PBEsol on HSE06 geometries predicts that a vacancy–H defect pair (V(Si)–Hᵢ) in low quartz (SiO₂) (charge 0, spin 1/2, about C1 symmetry, nucleus: O with 2 Si at 1.69 to 1.70 Å, part of the defect, 2.9 Å from the atom with the most spin) has a ¹⁷O hyperfine coupling (Axx + Ayy + Azz)/3 of 0.62 MHz, an anisotropic part b of the ¹⁷O hyperfine interaction (A∥ = a_iso + 2b) of -0.34 MHz, an e²qQ/h for ¹⁷O of -7.47 MHz and a site spin magnetisation (Voronoi-cell integration) of 0.000 electrons.